According to scalar-relativistic CCSD(T), an isolated pair of neutral O and Ca atoms (lowest electronic state found, relative to the separate atoms) (remark: not checked against measurements) has an interaction energy (0.9 Å apart) of 41.75 eV, an interaction energy (1 Å apart) of 24.14 eV, an interaction energy (1.1 Å apart) of 13.91 eV, an interaction energy (1.2 Å apart) of 7.485 eV, an interaction energy (1.3 Å apart) of 3.138 eV and an interaction energy (1.4 Å apart) of 0.149 eV. At the BEEF-vdW on rescaled rev-vdW-DF2 geometries level, substitutional B at a lattice site 0.8 Å below the stepped Ru(10-15) surface (remark: the same calculation in rev-vdW-DF2 missed its lab check on pure metals) shows a substitution energy (B taken from gaseous BH3 minus 3/2 H2, Ru returned to solid Ru) of -0.27 eV and a segregation energy (from the like site 3.9 Å deep, negative if this site is favored) of -1.32 eV.